## wurtzite magnesium selenide
PET-MAD-S 1.6 (machine-learned potential) results
V/N: 26.4 Å³ per atom

## ScGaO3 (space group R3c), neutral Sc vacancy, 40-atom cell
DFT-PBE results
total magnetic moment per cell: 3 μ_B
largest local spin magnetic moment μ_spin: 0.515 μ_B